Computed values

At the r2SCAN meta-GGA level, a vacancy on the carbon sublattice adjacent to boron incorporated on the carbon sublattice in 3C-carborundum (F-43m, No. 216) (most stable geometry for each charge state) (remark: not checked against measurements) shows a V_rel (q = +1, EF = VBM) of 4.4 Å3, a relaxation volume at charge +1, Fermi level at the bottom of the conduction band of 3.9 Å3, a min. slope of formation energy vs. (001) biaxial tensile strain across orientational variants of the defect, q = +1, EF = VBM of -100 meV/%, a max. slope of formation energy vs. (001) biaxial tensile strain across orientational variants of the defect, q = +1, EF = VBM of -51 meV/%, a dE_f/dε for uniaxial stress ∥ [110] (ε > 0 in tension, q = +1, EF = E_VBM, min. over orientations) of -60 meV/% and an upper limit over orientations of the formation energy vs. tensile strain slope, uniaxial stress along [110], charge +1, Fermi energy at the valence band edge of -15 meV/%.
At the HSE06 hybrid DFT level, an aluminum substitutional adjacent to an aluminum substitutional in elemental silicon (most stable geometry for each charge state) shows a V_rel (q = -1, EF = VBM) of 11.2 Å3, a relaxation volume at charge -1, Fermi level at the bottom of the conduction band of 14.0 Å3, a change in formation energy per unit tensile biaxial strain in the (001) plane for charge state -1 with the Fermi level at the valence band maximum of -86 meV/%, a dE_f/dε for uniaxial stress ∥ [110] (ε > 0 in tension, q = -1, EF = E_VBM, min. over orientations) of -66 meV/% and an upper limit over orientations of the formation energy vs. tensile strain slope, uniaxial stress along [110], charge -1, Fermi energy at the valence band edge of -15 meV/%.
According to HSE06 hybrid DFT, vanadium incorporated on the indium sublattice in bixbyite indium sesquioxide (most stable geometry for each charge state) (remark: not checked against measurements) has a V_rel (q = +1, EF = VBM) of -8.9 Å3 and a relaxation volume at charge +1, Fermi level at the bottom of the conduction band of -2.9 Å3.
According to r2SCAN meta-GGA, manganese incorporated on the cobalt sublattice in cobalt monosilicide (P2₁3, No. 198) (remark: it's magnetic in only some functionals) has a point-defect relaxation volume from a 216-site supercell calculation of 2.3 Å3, a nearest defect atom–Si distance of 2.27 Å, a Bader charge of the Mn defect atom of -0.09 e and a μ_Mn of the defect atom (local, > 0 if aligned with the cell moment) of 0.77 μB.
According to r2SCAN meta-GGA, germanium incorporated on the titanium sublattice in anatase titanium(IV) oxide (I4₁/amd, No. 141) (most stable geometry for each charge state) (remark: not checked against measurements) has a defect relaxation volume for q = 0 of -2.5 Å3, a slope of the defect formation energy versus biaxial strain in the (001) plane (tensile positive) for charge state 0 of 40 meV/% and a strain coefficient of the formation energy for uniaxial stress along [100], tension positive, charge state q = 0 of 16 meV/%.
At the r2SCAN meta-GGA level, rhenium incorporated on the aluminum sublattice in CsCl-type ruthenium monoaluminide (remark: not checked against measurements) shows a relaxation volume of 2.4 Å3, a formation energy sensitivity to equibiaxial tensile strain in the (001) plane, ∂E_form/∂ε of -36 meV/% and a strain derivative of the defect formation energy under uniaxial tension along [100] of -12 meV/%.
According to GGA-PBEsol, gallium in an interstitial position in cubic yttrium(III) oxide (Ia-3, No. 206) (minimum-energy geometry along the jump path) (remark: a rival form or path lies close; not checked against measurements) has a V_rel (q = +1, EF = VBM) of 10.7 Å3 and a relaxation volume at charge +1, Fermi level at the bottom of the conduction band of 14.8 Å3.
According to HSE06 hybrid DFT, Pd on Mg's site in MgO (Fm-3m) (in its lowest form at each charge) (remark: not checked against measurements) has a V_rel (q = -1, EF = VBM) of 10.5 Å3 and a relaxation volume at charge -1, Fermi level at the bottom of the conduction band of 0.1 Å3.
According to r2SCAN meta-GGA, a manganese substitutional in columbium (Im-3m, No. 229) (remark: it's magnetic in only some functionals) has a point-defect relaxation volume from a 216-site supercell calculation of -4.2 Å3, a nearest defect atom–Nb distance of 2.86 Å, a Bader charge of the Mn defect atom of -0.36 e and a μ_Mn of the defect atom (local, > 0 if aligned with the cell moment) of 3.34 μB.
According to r2SCAN meta-GGA, P on Al's site in α-Al2O3 (R-3c) (in its lowest form at each charge) (remark: not checked against measurements) has a V_rel (q = +2, EF = VBM) of -1.6 Å3, a relaxation volume at charge +2, Fermi level at the bottom of the conduction band of 14.3 Å3, a change in formation energy per unit tensile biaxial strain in the (001) plane for charge state +2 with the Fermi level at the valence band maximum of 219 meV/% and a strain coefficient of the formation energy for uniaxial stress along [100], tension positive, charge state q = +2, EF = VBM of 77 meV/%.
According to RPBE, a platinum substitutional in iridium (remark: the same calculation in PBEsol missed its lab check) has a relaxation volume of 1.2 Å3, a formation energy sensitivity to equibiaxial tensile strain in the (111) plane, ∂E_form/∂ε of -36 meV/% and a strain derivative of the defect formation energy under uniaxial tension along [100] of -11 meV/%.
According to r2SCAN meta-GGA, B on Si's site next to C on N's site in β-Si3N4 (P63/m) (in its lowest form at each charge) (remark: not checked against measurements) has a V_rel (q = -1, EF = VBM) of -2.9 Å3 and a relaxation volume at charge -1, Fermi level at the bottom of the conduction band of -5.2 Å3.